Simulation summary

1. Hi• bound to lattice nitrogen at the (10-10) 180° domain boundary of wurtzite GaN, IDB* boundary (zigzag), defect carrying charge +1, sheet density of one defect per 99 Å²: LDA on r²SCAN+rVV10 geometries (remark: not checked against measurements; uncorrected for its images' field, which can attract the wall) binding energy of the defect to the domain wall, positive for attraction 0.585 eV, absolute value of the defect energy difference between the two domains 0.000 eV
2. V replacing a host Nb atom at the 180° domain wall lying in the (11-20) plane of ferroelectric LiNbO₃ (R3c), wall of Y type, charge 0, defect at (0, 0, 0) in the non-polar parent phase's rhombohedral cell, coverage of one defect per 82 Å² of wall: PBEsol on r²SCAN+rVV10 geometries (remark: not checked against measurements) binding energy of the defect to the domain wall, positive for attraction -0.015 eV, absolute value of the defect energy difference between the two domains 0.001 eV
3. wurtzite AlN with Sc on an Al site paired with a vacant N site at the 180° domain wall on (10-10), zigzag IDB*, q = +1, defect sites (0.333, 0.667, 0) and (0.667, 0.333, 0) in the nonpolar parent cell, 1 defect per 93 Å²: r²SCAN+rVV10 (remark: not checked against measurements; uncorrected for its images' field, which can attract the wall) binding energy of the defect to the domain wall, positive for attraction 0.247 eV, absolute value of the defect energy difference between the two domains 0.000 eV
4. vacancy of oxygen at the 180-degree domain wall on (010) in polar orthorhombic (Pca21) HfO₂, same tetragonal distortion in both domains, no polar-layer offset, q = +2, defect at nonpolar parent coordinates (0.25, 0.25, 0.25), 4-coordinate O site, 53 Å² of DW per defect: r²SCAN+rVV10 (remark: not checked against measurements; the wall slides freely from some places; uncorrected for its images' field, which can attract the wall) binding energy of the defect to the domain wall, positive for attraction 0.793 eV
5. Ta-for-Al substitution at the (10-10) 180° domain wall of wurtzite-structure AlN, IDB* boundary (zigzag), defect carrying charge +2, sheet density of one defect per 93 Å²: LDA on r²SCAN+rVV10 geometries (remark: not checked against measurements; uncorrected for its images' field, which can attract the wall) binding energy of the defect to the domain wall, positive for attraction 0.112 eV, absolute value of the defect energy difference between the two domains 0.000 eV
6. C-for-N substitution at the (21-30) 180° domain wall of wurtzite-structure AlN, IDB* wall with kinks 2½ cells apart that move as it steps, under +4% biaxial strain transverse to the polar axis, one defect of charge -1 per 83 Å² of wall: r²SCAN+rVV10 (remark: not checked against measurements; uncorrected for its images' field, which can attract the wall) binding energy of the defect to the domain wall, positive for attraction 0.057 eV, absolute value of the defect energy difference between the two domains 0.000 eV
7. paired Al_Hf and V_O at the 180° DW on (010) in o-HfO₂ (Pca2_1), for a complex in the +1 charge state at (0, 0, 0) and (0.25, -0.25, 0.25) of the nonpolar parent cell, 3-fold oxygen site, one complex per 53 Å² of Pbca-like wall, tetragonal distortion inverted, polar layers in registry: PBEsol on r²SCAN+rVV10 geometries (remark: not checked against measurements; uncorrected for its images' field, which can attract the wall) binding energy of the defect to the domain wall, positive for attraction -0.003 eV, absolute value of the defect energy difference between the two domains 0.001 eV
8. O in place of N at the 180° domain wall on (21-30) in wurtzite AlN, an IDB* with a kink every 2½ cells, whose step moves those kinks, at -2% biaxial strain across the polar axis, charge +1, one defect per 81 Å² of wall: LDA on r²SCAN+rVV10 geometries (remark: not checked against measurements; uncorrected for its images' field, which can attract the wall) binding energy of the defect to the domain wall, positive for attraction 0.158 eV, absolute value of the defect energy difference between the two domains 0.000 eV